Calculated properties

| Compound | Symmetry | Method | Result |
|---|---|---|---|
| CsN3O4S2 | P2_1/c | r2SCAN shifted to the HSE06 gap | zero-frequency electronic refractive index 1.79; high-frequency dielectric constant 3.19; RI at 589 nm 1.85; zero-frequency electronic birefringence Δn(0) 0.295; birefringence (λ = 589 nm) 0.348; Abbe's number 15 |
| C22H28F2O9 | C2 | r2SCAN+rVV10 | energy above the convex hull 217 meV per atom; energy of cohesion 4.72 eV per atom; D_calc 1.45 g/cm³ |
| TiGeO4 | I-4m2 | r²SCAN | shear elastic modulus 76.4 GPa; Young's modulus 204 GPa; Poisson ratio (ν) 0.33; D_calc 4.65 g/cm³; bulk modulus B 203 GPa; A^U 0.33 |
| Ba3S7V2 | P6_3 | r2SCAN+rVV10 | band gap pressure coefficient -24.9 meV/GPa; computed slope of Eg versus the natural logarithm of volume 1.00 eV; computed direct band gap deformation potential ∂Eg,dir/∂ln V 0.83 eV; volume scaling exponent of the magnetic moment 0.09; bulk modulus B 40.0 GPa |